Calculations on the CaMg4Sn2 (3 0 1) surface (P4_2/mnm, No. 136) with r2SCAN yield an E_surf of 0.68 J/m².

With r2SCAN+rVV10, we obtain for the (20-1) surface of CuBSeS (Cc) an E_surf of 0.51 J/m².

Calculations on the SrNi5As3 (1 3 0) surface (Cmcm, No. 63) (spin polarisation off) with r2SCAN yield an E_surf of 1.16 J/m².

With r2SCAN, we obtain for the (10-11) surface of CsMo6Se7 (R-3) an E_surf of 0.21 J/m².

With r2SCAN, we obtain for a (01-12) slab of YO (yttrium monoxide) (R-3m, No. 166) an E_surf of 0.87 J/m².

Calculations on the Dy2Hg3 (1 0 -3) surface (P2_1/m, No. 11) with r2SCAN yield an E_surf of 0.99 J/m².

Calculations on the CdGa4O7 (1 0 0) surface (C2/c, No. 15) with r2SCAN yield an E_surf of 1.15 J/m².

With r2SCAN+rVV10, we obtain for the (113) surface of Mg4Te3Se (P-4m2) an E_surf of 0.57 J/m².

Calculations on the TiGaAl2 (1 1 1) surface (P4/mmm, No. 123) with r2SCAN yield an E_surf of 0.87 J/m².

Calculations on the PbDy2O2 (1 0 3) surface (I4/mmm, No. 139) with r2SCAN yield an E_surf of 0.83 J/m².

Calculations on the YMgAg (11-21) surface (P-62m, No. 189) with r2SCAN yield an E_surf of 1.03 J/m².

Calculations on the La3ZnO (1 1 0) surface (Imma, No. 74) with r2SCAN yield an E_surf of 0.93 J/m².

With r2SCAN, we obtain for the Sc5Tc (1 0 0) surface (C2/m, No. 12) an E_surf of 0.99 J/m².

Calculations on the Pd4Cu3Al2 (1 1 0) surface (I4/mmm, No. 139) with PBEsol yield an E_surf of 1.57 J/m².

Calculations on the (010) surface of Ti3Nb2Mo (C2/m) with r2SCAN yield an E_surf of 2.15 J/m².

Calculations on the (100) surface of Na4GaAl2Si3O12I (Cc) with r2SCAN (remark: perhaps lowered by a distortion) yield an E_surf of 1.07 J/m².

With r2SCAN+rVV10, we obtain for the AgGaSnS4 (1 1 4) surface (I-4, No. 82) an E_surf of 0.69 J/m².

With r2SCAN, we obtain for the Bi3SbO7 (0 1 1) surface (Cmcm, No. 63) an E_surf of 0.69 J/m².

With r2SCAN, we obtain for the (010) surface of CaSnN2 (Pna21) (remark: may be polar) an E_surf of 1.34 J/m².

Calculations on the Ag8Se (3 0 1) surface (I4/mmm, No. 139) with r2SCAN+rVV10 yield an E_surf of 0.99 J/m².

Calculations on the ordered Hf0.5Zr0.5S3 (0 0 1) surface (Pm, No. 6) with r2SCAN+rVV10 yield an E_surf of 0.17 J/m².

Calculations on the (101) surface of KCOF3 (P21/c) with r2SCAN+rVV10 yield an E_surf of 0.27 J/m².

Calculations on the cubic perovskite lead hafnate (3 1 0) surface with r2SCAN (remark: perhaps lowered by a distortion) yield an E_surf of 1.02 J/m².

Calculations on the (010) surface of Ti3GaC (Cmcm) with r2SCAN yield an E_surf of 2.17 J/m².

With r2SCAN, we obtain for the μ-Ta7Fe6 (11-20) surface an E_surf of 2.89 J/m².

With r2SCAN+rVV10, we obtain for the SrMo2O4(AsO4)2 (0 1 0) surface (P2_1/c, No. 14) an E_surf of 0.49 J/m².

Calculations on the HfMn3 (11-20) surface (P3m1, No. 156) with r2SCAN yield an E_surf of 1.95 J/m².

Calculations on the Er3Tl (1 0 0) surface (Pnma, No. 62) with r2SCAN yield an E_surf of 1.12 J/m².

Calculations on the (10-2) surface of Zn3Mo2O9 (P21/m) with r2SCAN yield an E_surf of 0.47 J/m².

Calculations on the (001) surface of orthorhombic CaTiO3 (Pnma) with r2SCAN yield an E_surf of 1.13 J/m².

With r2SCAN+rVV10, we obtain for the Ag2HgSnTe2Se2 (0 1 0) surface (C2, No. 5) an E_surf of 0.39 J/m².

Calculations on the ordered Sn0.5Ge0.5Te (1 0 -1) surface (Pm, No. 6) with r2SCAN+rVV10 yield an E_surf of 0.38 J/m².